{"compound": "Pd5Se8", "space_group": "F-43m", "method": "DFT-r2SCAN", "mean interband contribution to Im ε between 800 and 2500 nm": 27.2, "mean absorption cross section per unit volume of a small sphere in water at wavelengths from 700 to 1350 nm [μm² per μm³]": 4.2, "mean absorption cross section per unit volume of a small sphere in water at wavelengths from 400 to 700 nm [μm² per μm³]": 16.3}
{"compound": "HgCd4", "space_group": "I4/mmm", "method": "DFT-r2SCAN", "mean interband contribution to Im ε between 800 and 2500 nm": 29.4, "mean absorption cross section per unit volume of a small sphere in water at wavelengths from 700 to 1350 nm [μm² per μm³]": 2.6, "mean absorption cross section per unit volume of a small sphere in water at wavelengths from 400 to 700 nm [μm² per μm³]": 5.7}
{"compound": "Sc4Bi3Se", "space_group": "Cmmm", "method": "DFT-r2SCAN", "mean interband contribution to Im ε between 800 and 2500 nm": 10.8, "mean absorption cross section per unit volume of a small sphere in water at wavelengths from 700 to 1350 nm [μm² per μm³]": 5.6, "mean absorption cross section per unit volume of a small sphere in water at wavelengths from 400 to 700 nm [μm² per μm³]": 12.8}
{"compound": "Ta2C", "space_group": "Pbcn", "method": "DFT-r2SCAN", "mean interband contribution to Im ε between 800 and 2500 nm": 37.2, "mean absorption cross section per unit volume of a small sphere in water at wavelengths from 700 to 1350 nm [μm² per μm³]": 4.7, "mean absorption cross section per unit volume of a small sphere in water at wavelengths from 400 to 700 nm [μm² per μm³]": 12.2}
{"compound": "Ba2CuGa", "space_group": "R3m", "method": "DFT-r2SCAN", "mean interband contribution to Im ε between 800 and 2500 nm": 35.2, "mean absorption cross section per unit volume of a small sphere in water at wavelengths from 700 to 1350 nm [μm² per μm³]": 6.3, "mean absorption cross section per unit volume of a small sphere in water at wavelengths from 400 to 700 nm [μm² per μm³]": 44.7}
{"compound": "C14 TiZn2", "space_group": "P63/mmc", "method": "DFT-r2SCAN", "mean interband contribution to Im ε between 800 and 2500 nm": 37.2, "mean absorption cross section per unit volume of a small sphere in water at wavelengths from 700 to 1350 nm [μm² per μm³]": 4.8, "mean absorption cross section per unit volume of a small sphere in water at wavelengths from 400 to 700 nm [μm² per μm³]": 18.4}
{"compound": "Nd11Au4In9", "space_group": "Cmmm", "method": "DFT-r2SCAN", "mean interband contribution to Im ε between 800 and 2500 nm": 34.5, "mean absorption cross section per unit volume of a small sphere in water at wavelengths from 700 to 1350 nm [μm² per μm³]": 4.88, "mean absorption cross section per unit volume of a small sphere in water at wavelengths from 400 to 700 nm [μm² per μm³]": 14.2}
{"compound": "Zr2NiGe2", "space_group": "C2/m", "method": "DFT-r2SCAN", "mean interband contribution to Im ε between 800 and 2500 nm": 29.5, "mean absorption cross section per unit volume of a small sphere in water at wavelengths from 700 to 1350 nm [μm² per μm³]": 5.0, "mean absorption cross section per unit volume of a small sphere in water at wavelengths from 400 to 700 nm [μm² per μm³]": 13.0}
{"compound": "LiSr3Cd", "space_group": "Cmcm", "method": "r2SCAN+rVV10", "mean interband contribution to Im ε between 800 and 2500 nm": 19.9, "mean absorption cross section per unit volume of a small sphere in water at wavelengths from 700 to 1350 nm [μm² per μm³]": 7.8, "mean absorption cross section per unit volume of a small sphere in water at wavelengths from 400 to 700 nm [μm² per μm³]": 52.1}
{"compound": "ZrTa5C5", "space_group": "C2/m", "method": "DFT-r2SCAN", "mean interband contribution to Im ε between 800 and 2500 nm": 32.8, "mean absorption cross section per unit volume of a small sphere in water at wavelengths from 700 to 1350 nm [μm² per μm³]": 5.8, "mean absorption cross section per unit volume of a small sphere in water at wavelengths from 400 to 700 nm [μm² per μm³]": 13.8}
{"compound": "FeSiB", "space_group": "C2/m", "method": "DFT-r2SCAN", "mean interband contribution to Im ε between 800 and 2500 nm": 13.0, "mean absorption cross section per unit volume of a small sphere in water at wavelengths from 700 to 1350 nm [μm² per μm³]": 2.68, "mean absorption cross section per unit volume of a small sphere in water at wavelengths from 400 to 700 nm [μm² per μm³]": 8.8}